Pbcn-phase HfO2 with La and Nb substituting 6.25% and 6.25% of the cations, respectively (epitaxially strained to the (001) plane of the polar phase at -2% biaxial strain, in its own lowest-energy orientation, single Hf28La2Nb2O64 SQS) was studied in r²SCAN+rVV10, where its effective coordination number of O equals 2.8 and its average first-shell bond length of O equals 2.081 Å.
Within r²SCAN+rVV10, antipolar orthorhombic (Pbca) Hf0.5Zr0.5O2 with Sc on 12.5% of the cation sites and compensating vacancies on 3.12% of the O sites (clamped to the polar phase's (001) plane at -2% biaxial strain, in its own lowest orientation, one quasi-random Hf14Zr14Sc4O62 cell) is found to have an effective coordination number of O of 3.4 and an average first-shell bond length of O of 2.129 Å.